Simulation summary

Al₂O₆W [P4₂/mnm], oxygen 1s core state by hybrid DFT (HSE06) => binding energy below the valence band edge 527.45 eV